H-covered Si(100)-p(2×1) with all dimers doubly occupied (one H per dimer Si), surface Si atom (bonded to 3 Si, and to Mn of the adsorbate; 0.1 Å above the adsorbate-free surface's top heavy atom) beside the adsorbed product of the step Si-H* + Mn(EtCp)2 → Si-Mn(EtCp)* + EtCpH, surface coverage 0.85 nm⁻² by r2SCAN on r2SCAN+rVV10 geometries (remark: the product may have lower forms) => Bader charge of Si (ground state) -0.16 e, Bader charge of Si (with the core hole, counting its charge) -1.36 e
bare Cu(100), Si atom (bonded to 2 N and 2 C) of intact adsorbed SiMe2(NMe2)2, coverage 0.99 per nm² by r2SCAN on r2SCAN+rVV10 geometries (remark: the hole is probably overscreened in this small cell) => Bader charge of Si (with the core hole, counting its charge) 2.32 e, adsorbate's gain of Bader electrons with the core hole (which overstates the charge transfer) 0.42
Si<sub>0.5</sub>Ge<sub>0.5</sub>(100)-(2×1):Cl with one Cl per dimer atom, surface Si atom (bonded to 2 Si and Ge, and to Cl of the adsorbate; 3.4 Å below the adsorbate-free surface's top heavy atom) beside reacted Cl2 (split into 2 × Cl (on Si)), surface coverage 0.82 nm⁻² by r2SCAN on r2SCAN+rVV10 geometries (remark: one random arrangement of the alloy; other products may be lower) => Bader charge of Si (ground state) 0.66 e, Bader charge of Si (with the core hole, counting its charge) -0.36 e
zinc-blende GaAs (space group F-43m), Ga on As's site next to Si on As's site, charge -1, atom: Si with 4 Ga at 2.38 to 2.45 Å, part of the defect by DFT-r2SCAN => Bader charge of Si (ground state) -0.12 e
low-cristobalite SiO<sub>2</sub> (101) facet terminated by single silanols at 4.9/nm², Si atom (in C5H14OSbSeSi; bonded to 3 C and Se) of the adsorbed product of the step O-Sb(OEt)2* + Se(SiMe3)2 → O-Sb(OEt)(Se(SiMe3))* + SiMe3(OEt) (earlier: Sb(OEt)3 binds at O-H and loses OEt as EtOH), surface coverage 0.61 nm⁻² by r2SCAN on r2SCAN+rVV10 geometries (remark: the product may have lower forms; less sure, as electrons probably drifted into a level that the hole pulls down) => Bader charge of Si (with the core hole, counting its charge) 1.54 e, adsorbate's gain of Bader electrons with the core hole (which overstates the charge transfer) 0.08
RuAl (space group Pm-3m), Si on Al's site, CsCl type structure, 108-site supercell by DFT-r2SCAN => Bader charge of Si 0.59 e, shortest Si-Ru distance 2.53 Å, displacement of Si off the lattice site 0.00 Å, coordination number of Si 8, relaxation volume -2.3 Å³, isotropic value of the elastic dipole tensor -3.2 eV
bare β-Ga2O3(010), Si atom (bonded to 3 C and Cl) of intact adsorbed SiMe3Cl, coverage 0.73 per nm² by r2SCAN on r2SCAN+rVV10 geometries (remark: the surface is metastable, as it has a lower form; at best metastable, as a reacted form is lower) => Bader charge of Si (ground state) 2.78 e, Bader charge of Si (with the core hole, counting its charge) 1.86 e, adsorbate's gain of Bader electrons with the core hole (which overstates the charge transfer) 0.12
hydroxylated monoclinic HfO2(-111), with 2.3 terminal OH and 2.3 bridging OH per nm², Si atom (bonded to 2 H and 2 N, and to O of the surface) of intact adsorbed SiH2(NEt2)2, coverage 0.57 per nm² by r2SCAN on r2SCAN+rVV10 geometries => Bader charge of Si (ground state) 2.87 e, Bader charge of Si (with the core hole, counting its charge) 2.40 e, adsorbate's gain of Bader electrons with the core hole (which overstates the charge transfer) 0.31
TiSi<sub>2</sub>(001) (Strukturbericht C54, clean surface), Si atom (bonded to H and 3 N) of intact adsorbed SiH(NMe2)3, surface coverage 0.64 nm⁻² by r2SCAN on r2SCAN+rVV10 geometries (remark: the thin slab distorts; the surface is metastable, as it has a lower form; the hole is probably overscreened in this small cell) => Bader charge of Si (with the core hole, counting its charge) 2.73 e, adsorbate's gain of Bader electrons with the core hole (which overstates the charge transfer) 0.35
bare Ru(0001), Si atom (bonded to 4 Br) of intact adsorbed SiBr4, coverage 0.99 per nm² by r2SCAN on r2SCAN+rVV10 geometries (remark: at best metastable, as a reacted form is lower) => Bader charge of Si (ground state) 2.19 e, Bader charge of Si (with the core hole, counting its charge) 0.92 e, adsorbate's gain of Bader electrons with the core hole (which overstates the charge transfer) 1.14
4H-SiC, C interstitial adjacent to O at an interstitial site, 4H, q = -2, C site (4 × Si at 1.88–1.90 Å) by DFT-r2SCAN => Bader charge of Si (one atom 3.3 Å from the defect's centre) 2.76 e, Bader charge of C (one atom 3.4 Å from the defect's centre) -2.76 e, Bader charge of Si (one atom 4.0 Å from the defect's centre) 2.77 e
clean β-Si<sub>3</sub>N<sub>4</sub>(0001) surface, surface Si atom (bonded to 3 N, and to F of the adsorbate; 0.2 Å below the adsorbate-free surface's top heavy atom; one of 2 alike) beside reacted XeF2 (split into Xe (on Si) and 2 × F (on Si)), surface coverage 0.67 nm⁻² by r2SCAN on r2SCAN+rVV10 geometries (remark: the surface is metastable, as it has a lower form; other products may be lower) => Bader charge of Si (ground state) 3.12 e, Bader charge of Si (with the core hole, counting its charge) 3.15 e